First-principles data

Compound & Space group & Method & Remark & Result \\
\hline
Na2CdUSe4 & P2/m & r2SCAN+rVV10 & - & electron occupation of the 4d subshell per cadmium atom 10; occupied Cd 4d band centre relative to the VBM -8.73 eV; electron occupation of the 6d subshell per uranium atom 2.4; electron occupation of the 5f subshell per uranium atom 2.9; occupied U 5f band centre relative to the VBM -0.97 eV; electron occupation of the 4p subshell per selenium atom 4.8 \\
KCmO$_{2}$ & R$\bar{3}$m, no. 166 & DFT-r2SCAN & - & size of the O NMR quadrupolar coupling C$_{Q}$ 0.119 MHz; max. NQR freq. (O) 0.036 MHz \\
rubidium calcium hafnium oxide (Rb$_{2}$CaHf$_{3}$O$_{8}$) & R3m, no. 160 & DFT-HSE06 & - & calculated band gap E$_{g}$ 5.45 eV \\
yttrium tin silicide (Y$_{2}$SnSi) & Amm2, no. 38 & DFT-r2SCAN & - & ħω_p 3.69 eV; rms electron group velocity at E$_{F}$ 5.32 ×10⁵ m/s; figure of merit ρ$_{0λ}$ 19.7 ×10⁻¹⁶ Ω m²; minimum plasma frequency 1.94 eV; highest plasma frequency ω$_{p}$ in any direction 5.40 eV; resistivity–mean free path product along the best axis 8.95 ×10⁻¹⁶ Ω m² \\
Ti5WCo4 & P4/mmm & DFT-r2SCAN & - & net spin moment with SOC 2.90 μB per formula unit \\
calcium osmium oxide (CaOs$_{2}$O$_{6}$) & P$\bar{3}$1m, no. 162 & DFT-r2SCAN & - & ΔE to next VB (same spin) 0.00 eV \\
β-gallium oxyhydroxide & Pmn2$_{1}$, no. 31 & DFT-r2SCAN & - & conduction-band effective mass 0.32 mₑ \\
lithium hydroxide chloride & Pnma, no. 62 & DFT-r2SCAN & - & average Bader volume of Li 3.3 Å3; average Bader volume of O 21.4 Å3; average Bader volume of H 2.9 Å3; average Bader volume of Cl 38.6 Å3 \\
TbY3S6 & P21/m & DFT-r2SCAN & - & average volume per atom 23.3 Å^3/atom \\
LiMnIn4S8 & Cm & DFT-r2SCAN & - & saturation magnetisation μ_0M_s 0.15 T \\
Ba-Mg-Ag-Ga compound BaMgAg$_{2}$Ga & Imm2, no. 44 & DFT-r2SCAN & - & average Bader volume of Ba 28.0 Å3; average Bader volume of Mg 8.9 Å3; average Bader volume of Ag 29.3 Å3; average Bader volume of Ga 28.8 Å3 \\
gamma-palladium(II) chloride & P2$_{1}$/c, no. 14 & r2SCAN+rVV10 & - & second-order elastic constant C$_{46}$ -0.3 GPa \\
thallium nickel selenide (TlNi$_{2}$Se$_{2}$) & I4/mmm, no. 139 & DFT-r2SCAN & - & magnitude of the Ni spin magnetic moment with spin-orbit coupling 0.78 μB \\
bismuth iron oxide (Bi$_{25}$FeO$_{39}$) & P1, no. 1 & DFT-HSE06 & - & calculated band gap E$_{g}$ 3.33 eV \\
cobalt thiocyanate & C2/m, no. 12 & r2SCAN+rVV10 & - & electron occupation of the 3p subshell per sulfur atom 4.2; occupied S 3p band centre relative to the VBM -3.44 eV \\
V-W-Mo compound VWMo & Cm, no. 8 & DFT-r2SCAN & - & Im ε$_{inter}$ at ħω = 0.5 eV 59; Im ε$_{inter}$ at ħω = 0.75 eV 48; Im ε$_{inter}$ at ħω = 1 eV 40; Im ε$_{inter}$ at ħω = 1.25 eV 38; Im ε$_{inter}$ at ħω = 1.5 eV 31; Im ε$_{inter}$ at ħω = 2 eV 25 \\
FrAs4O6Cl & P6/mmm & r2SCAN+rVV10 & - & m$_{n}$* parallel to the (001) plane 0.39 mₑ; electron effective mass m$_{e}$* along the c direction 1.2 mₑ \\
cobalt diphosphide & P2$_{1}$/c, no. 14 & DFT-r2SCAN & - & second-order elastic constant C$_{44}$ 131 GPa; second-order elastic constant C$_{55}$ 108 GPa; second-order elastic constant C$_{66}$ 158 GPa; second-order elastic constant C$_{15}$ 26.5 GPa; second-order elastic constant C$_{25}$ -10.0 GPa; second-order elastic constant C$_{35}$ -61.8 GPa \\
C$_{10}$H$_{7}$Cu$_{3}$I$_{2}$N$_{2}$S & C2/m, no. 12 & r2SCAN+rVV10 shifted to the HSE06 gap & - & n (E ∥ a, λ = 589 nm) 2.11; refractive index n$_{b}$ at 589 nm 2.36; refractive index along c* at a wavelength of 589 nm 2.69 \\
Nb-V-Ni compound NbVNi$_{14}$ & P4/mmm, no. 123 & DFT-r2SCAN & - & NN Ni–Ni separation 2.45 angstrom; NN V–Ni separation 2.49 angstrom; NN Nb–Ni separation 2.51 angstrom \\
Mg-Ag-Al compound Mg$_{4}$Ag$_{15}$Al & P4/mmm, no. 123 & DFT-r2SCAN & - & silver 4d density of states at the Fermi energy per eV per silver atom 0.042; aluminum 3p density of states at the Fermi energy per eV per aluminum atom 0.60 \\
Y$_{6}$SbTe$_{2}$Se$_{3}$ & C2/m, no. 12 & r2SCAN+rVV10 & - & yttrium 4d density of states at the Fermi energy per eV per yttrium atom 0.65; antimony 5s density of states at the Fermi energy per eV per antimony atom 0.005; antimony 5p density of states at the Fermi energy per eV per antimony atom 0.10; tellurium 5s density of states at the Fermi energy per eV per tellurium atom 0.005; tellurium 5p density of states at the Fermi energy per eV per tellurium atom 0.077; selenium 4p density of states at the Fermi energy per eV per selenium atom 0.045 \\
Ti-V compound TiV$_{2}$ & I4/mmm, no. 139 & DFT-r2SCAN & - & position of the reflectivity dip 430 nm; reflectance at the dip minimum 47 % \\
Ge5SeS4 & C2/m & DFT-r2SCAN & - & real part of the relative permittivity at 633 nm 19; optical dielectric constant (imaginary part, 633 nm) 42 \\
scandium platinum silicide (ScPt$_{2}$Si$_{2}$) & C2/m, no. 12 & DFT-r2SCAN & metallic, and in good metals electrons carry most of the heat & Wiedemann–Franz estimate of κ$_{e}$ at T = 300 K 41 W/m-K; Pugh ratio (K/G) 2.58; v$_{l}$ 5.10 km s⁻¹; transverse sound velocity 2.57 km s⁻¹; average sound speed v$_{avg}$ 2.89 km s⁻¹; T$_{Debye}$ 338 K; minimum lattice thermal conductivity 0.88 W/m-K \\
chalcopyrite BeSiAs$_{2}$ & - & DFT-r2SCAN & - & mean Bader charge on beryllium atoms 1.57 e; mean Bader charge on silicon atoms 1.34 e; mean Bader charge on arsenic atoms -1.45 e \\
Hf2TiPd4As4 & Pm & DFT-r2SCAN & - & electron occupation of the 5d subshell per hafnium atom 3.0; normalized first moment of the occupied Hf 5d projected density of states about E$_{F}$ -3.24 eV; electron occupation of the 3d subshell per titanium atom 2.9; normalized first moment of the occupied Ti 3d projected density of states about E$_{F}$ -2.23 eV; electron occupation of the 4d subshell per palladium atom 9.2; normalized first moment of the occupied Pd 4d projected density of states about E$_{F}$ -3.76 eV \\
K2FePt2O6 & C2/m & r2SCAN+U shifted to the HSE06 gap & - & refractive index along c* at a wavelength of 589 nm 2.06; refractive index n$_{b}$ at 589 nm 2.45; n (E ∥ a, λ = 589 nm) 2.54 \\
Y4Pd & I-42d & DFT-r2SCAN & - & electron occupation of the 4d subshell per yttrium atom 2.0; normalized first moment of the occupied Y 4d projected density of states about E$_{F}$ -1.21 eV; electron occupation of the 4d subshell per palladium atom 9.2; normalized first moment of the occupied Pd 4d projected density of states about E$_{F}$ -3.95 eV \\
Hf-Ti-Rh-Zn compound HfTiRh$_{4}$Zn$_{2}$ & P4/mmm, no. 123 & DFT-r2SCAN & - & average Bader volume of Hf 11.9 Å3; average Bader volume of Ti 9.1 Å3; average Bader volume of Rh 17.9 Å3; average Bader volume of Zn 11.5 Å3 \\
Ni$_{9}$GeAs$_{2}$ & P4/mmm, no. 123 & DFT-r2SCAN & - & size of the As NMR quadrupolar coupling C$_{Q}$ 5.11 MHz; max. NQR freq. (As) 2.56 MHz \\
C$_{10}$H$_{8}$CoN$_{8}$O$_{2}$ & P$\bar{1}$, no. 2 & r2SCAN+rVV10 & - & average volume per atom 10.0 Å^3/atom \\